{"formula": "zb-ZnS(110) with one H₂S per outermost Zn, 1/3 dissociated into SH + H", "case": "C atom (in C2H8N, which has no bond to the surface; bonded to 3 H and N; one of 2 alike) of reacted HNMe2 (turned into C2H8N (with H from the slab, with no bond to the surface)), adsorbed at an areal density of 0.82/nm²", "xc": "r2SCAN on r2SCAN+rVV10 geometries", "remark": "the surface is metastable, as it has a lower form; other products may be lower", "Bader atomic charge q(C) in the electronic ground state [e]": 0.24, "q_Bader(C) with the core hole (hole charge included) [e]": -0.81, "adsorbate's uptake of Bader electrons in response to core ionisation (overstates the charge transfer)": 0.15, "CLS_max − CLS_min for C 1s over like atoms (initial state) [eV]": 0.18}
{"formula": "diffusion of the interstitial N along the Σ3 (111)[11̄0] symmetric tilt grain boundary in CsCl-type IrAl", "xc": "RPBE", "remark": "not checked against measurements", "migration barrier in the easiest direction minus the bulk's, plus the segregation energy [eV]": -1.76}
{"formula": "cubic NiSi₂", "sg": "Fm3̄m", "case": "Nᵢ migration, in 1 bar NH₃ + 1 bar H₂, dilute limit assumed, compound phases excluded", "xc": "PBEsol + harmonic transition-state theory on rescaled r2SCAN geometries and vibrations", "remark": "not checked against measurements", "common logarithm of the permeability coefficient in atoms per metre per second at 100 °C": -10.5, "common logarithm of the permeability coefficient in atoms per metre per second at 400 °C": 5.3, "common logarithm of the permeability coefficient in atoms per metre per second at 800 °C": 12.6}
{"formula": "alpha-Al₂O₃", "case": "C_O–Zn_Al center, charge +2, spin 1/2, about C1 symmetry, nucleus: O with 1 C at 1.41 Å and 2 Al at 1.88 to 1.98 Å, 1.41 Å from the atom with the most spin", "xc": "r2SCAN on HSE06 geometries", "remark": "in a test radical the isotropic part was over 25% off the all-electron value", "isotropic hyperfine parameter a for ¹⁷O [MHz]": -17.2, "uniaxial hyperfine constant b of the oxygen-17 nucleus (A∥ = a + 2b) [MHz]": -14.7}
{"formula": "decomposition of adsorbed CH₃CH(CH₂)CH₃ to adsorbed CH₃C(CH₂)CH₃ and adsorbed H on aluminum-terminated θ-CuAl₂(001) with 8.2 preadsorbed nitrogen atoms per square nanometer", "case": "slab cell with a surface area of 1.46 nm²", "xc": "optB88-vdW//rev-vdW-DF2", "remark": "the same calculation in rev-vdW-DF2 missed its lab check on clean surfaces' barriers; the surface itself rearranges; the layer rearranges into a higher form than its reference, and a lower one may exist; the layer has a lower arrangement that the search missed; the search may have missed a lower arrangement of the layer; may include a further rebuilding of the surface", "forward activation barrier from the adsorbed reactant [eV]": 0.87}
{"formula": "ferroelectric Pca2_1 Hf₀.₅Zr₀.₅O₂(001) film sandwiched between W(110) electrodes under short-circuit conditions", "case": "abrupt-interface single-domain slab with 8 cation planes, ordered cation arrangement, film lattice imposed in plane on bcc W, zero of polarization at cubic fluorite, 1/2 F inserted at the top interface per topmost cation, P toward the top electrode", "xc": "PBEsol with a finer k-mesh on r2SCAN+rVV10 geometries", "remark": "the same calculation in HSE06 missed its lab check", "n-type SBH (polarization into the interface) [eV]": 1.89}
{"formula": "added Ta atom in a-W₆₄B₂₀N₁₆", "case": "relaxed from the largest voids, site-averaged", "xc": "PBEsol on r2SCAN geometries", "remark": "the same calculation in r2SCAN missed its lab check; a learned potential made the glass; other atoms move most in some hops; single hops understate the barrier to diffusion", "minimum migration energy for one hop [eV]": 2.31, "E_sol at the TS of the minimum-barrier hop (vs. bulk Ta) [eV]": 2.59}
{"formula": "α-cristobalite SiO₂(101) with a single-silanol density of 4.9 nm⁻²", "case": "band of the antisymmetric deformation of CH3 bonded to Si (6 modes per cell) at the reacting site before the step O-SiMe3* + MoO2Cl2 → O-MoO2Cl* + SiMe3Cl (earlier: SiMe3(NMe2) binds at O-H and loses NMe2 as HNMe2), 1.6 nm² per periodic cell", "xc": "r2SCAN+rVV10", "remark": "such values missed their lab check in r2SCAN+rVV10", "intensity-weighted average harmonic wavenumber [cm^-1]": 1455, "harmonic frequency of the deuterated isotopologue (D replacing H) [cm^-1]": 1049}
{"formula": "amorphous In-Ga-O with In:Ga = 1:2", "case": "O atom (bonded to 1 In and 2 Ga at 1.83 to 2.14 Å) (the lower in coupling of 2 such), melt-quench model no. 8, without defects", "xc": "r2SCAN with semicore states", "remark": "such values missed their lab check; a learned potential made the glass", "¹⁷O NMR quadrupolar coupling parameter C_Q [MHz]": 5.60}
{"formula": "Cp adsorbed on Rh(100)", "xc": "rev-vdW-DF2", "shortest C–Rh bond length between adsorbate and surface [Å]": 2.14, "d_max(C-C) within the adsorbate [Å]": 1.48}
{"formula": "a-HfSiO₄", "case": "reaction Si-O + HCl → Si-Cl + H-O of one molecule with one Si-O bond, for the bond with the lowest-energy transition state found", "xc": "r2SCAN+rVV10", "remark": "barely checked against measurements; a learned potential made the glass; probably about 0.2 eV too low, to judge by coupled cluster on molecules; the search is unsure in glasses with a metal; the molecule may have easier ways to react; the attacked bond doesn't fully break; includes the molecule's move from another atom, where it may react more easily", "activation energy Ea from the lowest-energy pre-reaction state at the bond [eV]": 0.90}
{"formula": "near-surface outward diffusion of atomic N in the Al-terminated RuAl(100) slab", "case": "subsurface (up to 2.15 Å deep) → surface, most stable site of each, for the weakest-bound N at 9.8 atoms/nm² (7/cell), others still adsorbed", "xc": "BEEF-vdW on rescaled rev-vdW-DF2 geometries", "remark": "not checked against measurements; not the effective barrier, as the route passes a lower minimum that would trap the atom", "ETS − EIS without zero-point energy [eV]": 1.92}